Calculated properties

PBEsol on r2SCAN geometries run on H-passivated Si(110) (one H per top-layer Si), recoil ejection of H from the surface, topmost H, bonded to 1 surface Si atom, initial velocity along the outward normal, 1.25 nm² supercell, T = 0 K (remark: the same calculation in r2SCAN missed its lab check on differences between elements' cohesive energies) finished: energy required to fully detach neutral H without re-optimisation of any atomic positions = 3.49 eV